First-principles data

Crystal  Symmetry  System  Theory  Remark  Result  expt.
beta-Si3N4  P63/m  (0001) surface, 5.8 Å film  SevenNet-0+D3(BJ) (machine-learned potential)  -  surface energy 3.0 J/m2  Si3N4 (phase not stated): mean surface energy = 1.8 J/m² (clean powder)
ScInN2  -  (010) film, about 9 Å thick, with Ga for the outermost Sc  GGA-PBE  -  ionization potential 4.6 eV  -
GaAlNAs  P3m1  C substituting for As, 11.1% C  GGA-PBEsol  -  density of states within about 0.4 eV of the Fermi level 0.133 states/eV per atom  -
Co4Cu7Si  No. 215  -  GGA-PBE  -  density of states within about 0.4 eV of the Fermi level 1.131 states/eV per atom; spin polarisation near the Fermi level -57.15 %; largest spin moment on one atom 1.060 μB; energy of mixing from CoSi2 and CoCu2 in the Fm-3m structure -12.91 meV/atom  -
W2MoGeSi5  No. 107  neutral Vac_{Si} (site 2 of 5), 36-atom cell, μi = μi(pure element)  GGA-PBEsol  -  formation energy 2.2 eV  -
ordered MoSSe0.5Te0.5  No. 156  As_{Se}, on 1 of 4 sublattice sites  DFT-LDA  doubtful: it includes the strain energy of another functional's geometry  substitution energy 1.4 eV  -
GeSb2Se4  R3m  sheet, 1 layer  revTPSS  doubtful  ionization potential 4.8 eV  -
HfZrWN3  No. 44  (010) surface plane, 6.7 Å thick film  GGA-PBE  -  work function 2.9 eV  -
ordered In0.5Ga0.5S0.25Se0.75  No. 8  -  PET-OMAD-S+D3(BJ) (machine-learned potential)  -  lowest optical phonon at the zone centre (negative if imaginary) 40.31 cm⁻¹  -
rock-salt lutetium monosulfide  No. 225  (110) surface plane, 11.3 Å thick film  GGA-PBEsol  -  surface energy 1.2 J/m2  -
ordered Sc0.25Ga0.25Al0.5N  No. 8  neutral Ga_{Sc}, 32-atom cell, μi = μi(pure element)  GGA-PBEsol  -  formation energy 1.9 eV  -
HPbOBr  No. 62  (100) surface plane, 3.6 Å thick film  r²SCAN  -  electron affinity 3.1 eV  -
ScAl2BiO6  No. 146  -  GGA-PBEsol  -  formation energy -2.7 eV/atom  -
ordered Mg0.25Zn0.5Cd0.25O  No. 6  -  GGA-PBEsol  -  formation energy -1.7 eV/atom  -
ordered Ge0.375Si0.625  No. 38  ε_biaxial = +4.5%, strain plane (001)  GGA-PBEsol  -  lattice constant a 4.077 Å; lattice constant b 8.146 Å; lattice constant c 10.64 Å  -
Ge2BiSbSe5  No. 8  -  MACE-MPA-0 (machine-learned potential)  -  formation energy -0.2 eV/atom  -
Hg2ZnSeTe2  Imm2  (100) surface, 4.4 Å film  GGA-PBEsol  -  surface energy 0.2 J/m2  -
δ′-dititanium nitride  -  -  vdW-DF-cx  -  density of states within about 0.2 eV of the Fermi level 0.450 states/eV per atom  -
ordered Mg0.5Zn0.25Cd0.25Cl2  No. 2  -  PBE+D3(BJ)  -  volume 23 Å³/atom  -
NbVO5  No. 10  -  GGA-PBE  -  formation energy -2.4 eV/atom  -
Cd2ZnS3  No. 119  (100) surface plane, 8.1 Å thick film  GGA-PBE  -  ionization potential 6.0 eV  -
MoReS4  No. 8  -  SevenNet-l3i5 (machine-learned potential)  doubtful: it includes the strain energy of another functional's geometry  formation energy -0.6 eV/atom  -
Ga2S3  R-3  (11-20) surface, 12.4 Å film  GGA-PBEsol  doubtful: it includes the strain energy of another functional's geometry  surface energy 0.2 J/m2  -
HfCuGe  No. 139  (001) surface plane, 13.3 Å thick film  GGA-PBEsol  -  density of states within about 0.2 eV of the Fermi level 0.441 states/eV per atom  -